Calculations on RhAl3 (Pm-3m, No. 221) with PBEsol yield a cell volume per atom of 14 A^3/atom. Calculations on HfZr2N3 (I4/mmm) (+1% biaxial strain in the (100) plane) with PBEsol yield a cell volume per atom of 12 A^3/atom. With PET-OMat-S+D3(BJ) (machine-learned potential), we obtain for ZrSn2S4Se2 (P3m1, No. 156) a K0 of 40 GPa. Calculations on SnGeSi5C5 (Cm, No. 8) (-2% biaxial strain in the (001) plane) with r²SCAN yield a largest Si–ligand distance in the first coordination shell of 1.943 Å and a strain perpendicular to the (001) plane of 0.938 %. Calculations on delafossite CuRhO2 (-1.5% biaxial strain in the (0001) plane) with PBEsol yield a lowest zone-centre optic mode frequency (negative when imaginary) of 136.4 cm⁻¹. Calculations on 2H-ScCuO2 (+2.4% biaxial strain in the (10-10) plane, other dimensions held) with r²SCAN yield a calculated energy band gap of 2.5 eV. As measured, unstrained ScCuO2 (phase not stated) has a band gap of 3.5 eV. Calculations on Ga2TeSe (P63mc, No. 186) with r²SCAN+D4 yield a cell volume per atom of 28 A^3/atom. Calculations on NbRu3O8 (Cmmm, No. 65) (-3% uniaxial strain along [100]) with LDA yield a calculated energy band gap of 0.0 eV.